DFT results

wurtzite ZnO with Si on 4.17% of the cation sites and compensating vacancies on 4.17% of the cation sites (stress-free, one quasi-random Zn44Si2O48 cell) was studied in HSE06 (remark: not checked against measurements), where its ε⊥(0) relative to c at fixed strain equals 8.32 and its c-axis static dielectric constant, strain-clamped equals 9.61.

wurtzite AlN with In on 4.17% of the cation sites (stress-free, one quasi-random Al46In2N48 cell) was studied in r2SCAN+rVV10, where its ε⊥(0) relative to c at fixed strain equals 7.91 and its c-axis static dielectric constant, strain-clamped equals 9.30.

wurtzite AlN with In on 8.33% of the cation sites, with the dopants filling whole columns along c (stress-free, Al44In4N48 cell) was studied in PBEsol, where its ε⊥(0) relative to c at fixed strain equals 8.60 and its c-axis static dielectric constant, strain-clamped equals 10.12.

wz-ZnO alloyed with Se at an anion fraction of 4.17% (σ = 0, Zn48O46Se2 supercell) was studied in HSE06 (remark: not checked against measurements), where its ε⊥(0) relative to c at fixed strain equals 8.48 and its c-axis static dielectric constant, strain-clamped equals 9.59.

wz-GaN with a cation-site Gd concentration of 33.3% ((0001) film, in-plane biaxial strain -1%, a single quasi-random Ga32Gd16N48 configuration) was studied in PBEsol (remark: not checked against measurements), where its ε⊥(0) relative to c at fixed strain equals 12.43 and its c-axis static dielectric constant, strain-clamped equals 15.03.

wurtzite GaN with Dy on 33.3% of the cation sites (stress-free, one quasi-random Ga32Dy16N48 cell) was studied in r²SCAN (remark: not checked against measurements), where its ε⊥(0) relative to c at fixed strain equals 11.50 and its c-axis static dielectric constant, strain-clamped equals 14.53.

wurtzite AlN with Zn on 8.33% of the cation sites and Si on 8.33% of the cation sites ((0001) film at +1% biaxial strain, one quasi-random Al40Zn4Si4N48 cell) was studied in r²SCAN (remark: not checked against measurements), where its ε⊥(0) relative to c at fixed strain equals 8.36 and its c-axis static dielectric constant, strain-clamped equals 9.76.

Within HSE06, wurtzite GaN with Ca on 8.33% of the cation sites and Zr on 8.33% of the cation sites (stress-free, one quasi-random Ga40Ca4Zr4N48 cell) (remark: not checked against measurements) is found to have an ε⊥(0) relative to c at fixed strain of 10.22 and a c-axis static dielectric constant, strain-clamped of 12.33.

Within r2SCAN+rVV10, wurtzite AlN with Li on 4.17% of the cation sites and Ti on 8.33% of the cation sites (stress-free, one quasi-random Al42Ti4Li2N48 cell) is found to have an ε⊥(0) relative to c at fixed strain of 8.56 and a c-axis static dielectric constant, strain-clamped of 10.51.

Within PBEsol, wurtzite ZnO with Sr on 4.17% of the cation sites (stress-free, one quasi-random Zn46Sr2O48 cell) (remark: not checked against measurements) is found to have an ε⊥(0) relative to c at fixed strain of 9.92 and a c-axis static dielectric constant, strain-clamped of 10.86.

wz-AlN containing substitutional C and O at anion-site fractions of 4.17% and 4.17%, respectively (σ = 0, Al48C2N44O2 supercell) was studied in HSE06, where its ε⊥(0) relative to c at fixed strain equals 7.94 and its c-axis static dielectric constant, strain-clamped equals 9.61.

Within r²SCAN, wz-Zn0.67Mg0.33O with a cation-site Be concentration of 8.33% (fully relaxed, single Zn28Mg16Be4O48 SQS) (remark: not checked against measurements) is found to have an ε⊥(0) relative to c at fixed strain of 7.60 and a c-axis static dielectric constant, strain-clamped of 8.44.

Within LDA, wz-BeO with a cation-site Mg concentration of 16.7% (fully relaxed, single Be40Mg8O48 SQS) (remark: not checked against measurements) is found to have an ε⊥(0) relative to c at fixed strain of 7.09, a c-axis static dielectric constant, strain-clamped of 8.27, an in-plane optical dielectric constant (perpendicular to c) of 3.09 and an out-of-plane optical dielectric constant (parallel to c) of 3.15.

Within r²SCAN, Mg-Si co-doped wurtzite GaN with 16.7% Mg and 16.7% Si on the cation sites (fully relaxed, single Ga32Mg8Si8N48 SQS) (remark: not checked against measurements) is found to have an ε⊥(0) relative to c at fixed strain of 9.54 and a c-axis static dielectric constant, strain-clamped of 10.56.

wz-Al0.67Sc0.33N alloyed with As at an anion fraction of 2.08% (fully relaxed, single Al32Sc16N47As SQS) was studied in LDA, where its ε⊥(0) relative to c at fixed strain equals 10.16 and its c-axis static dielectric constant, strain-clamped equals 14.26.

Within r²SCAN, wz-GaN with a cation-site La concentration of 16.7% ((0001) film, in-plane biaxial strain 0%, a single quasi-random Ga40La8N48 configuration) (remark: not checked against measurements) is found to have an ε⊥(0) relative to c at fixed strain of 12.82 and a c-axis static dielectric constant, strain-clamped of 14.58.

Within PBEsol, wurtzite GaN with Ca on 12.5% of the cation sites and Hf on 12.5% of the cation sites (stress-free, one quasi-random Ga36Ca6Hf6N48 cell) (remark: not checked against measurements) is found to have an ε⊥(0) relative to c at fixed strain of 11.35 and a c-axis static dielectric constant, strain-clamped of 13.40.

Within PBEsol, hafnium-doped wurtzite AlN (6.25% of the cation sites) with 2.08% compensating cation vacancies ((0001) film, in-plane biaxial strain -2%, a single quasi-random Al44Hf3N48 configuration) (remark: not checked against measurements) is found to have an ε⊥(0) relative to c at fixed strain of 8.59 and a c-axis static dielectric constant, strain-clamped of 10.29.

Within r2SCAN+rVV10, wurtzite GaN with Lu on 33.3% of the cation sites ((0001) film at -2% biaxial strain, one quasi-random Ga32Lu16N48 cell) (remark: not checked against measurements) is found to have an ε⊥(0) relative to c at fixed strain of 10.14 and a c-axis static dielectric constant, strain-clamped of 11.90.

Within r2SCAN+rVV10, wz-AlN with a cation-site Y concentration of 8.33% (fully relaxed, single Al44Y4N48 SQS) is found to have an ε⊥(0) relative to c at fixed strain of 8.45 and a c-axis static dielectric constant, strain-clamped of 10.26.

hexagonal wurtzite AlN having Mg on 6.25% of its cation sites and compensating vacancies on 2.08% of its N sites (fully relaxed, single Al45Mg3N47 SQS) was studied in LDA, where its ε⊥(0) relative to c at fixed strain equals 8.24 and its c-axis static dielectric constant, strain-clamped equals 9.80.

Within PBEsol, wz-Al0.67Sc0.33N with a cation-site In concentration of 8.33% (fully relaxed, single Al28Sc16In4N48 SQS) is found to have an ε⊥(0) relative to c at fixed strain of 10.29 and a c-axis static dielectric constant, strain-clamped of 13.90.

Within PBEsol, wurtzite AlN with Sc on 25% of the cation sites ((0001) film at +1% biaxial strain, one quasi-random Al36Sc12N48 cell) (remark: not checked against measurements) is found to have an ε⊥(0) relative to c at fixed strain of 9.72 and a c-axis static dielectric constant, strain-clamped of 13.58.

Within HSE06, Ca-Ti co-doped wurtzite AlN with 8.33% Ca and 8.33% Ti on the cation sites (fully relaxed, single Al40Ca4Ti4N48 SQS) is found to have an ε⊥(0) relative to c at fixed strain of 8.88 and a c-axis static dielectric constant, strain-clamped of 11.26.